crystal & space group & system & method & remark & relaxation energy in charge state 0, from the equilibrium geometry of charge state -1 [eV] & dimensionless Huang–Rhys coupling constant S for the defect relaxing in charge state 0 from its charge -1 geometry \\
\hline
HfZrO4 & Pc & Fe on Hf's site, net spin 6 μB at charge 0 and 5 μB at charge -1 & r2SCAN meta-GGA & the same atoms are lower as another defect; the spin is unsure; from an extrapolated curve; such values missed their lab check & 0.72 & 20 \\
4H-SiC & - & boron dopant on a silicon site, at the h site of Si, total magnetic moment 1 μ_B for q = 0 and 0 μ_B for q = -1 & HISS & from an extrapolated curve; such values missed their lab check & 1.03 & 20 \\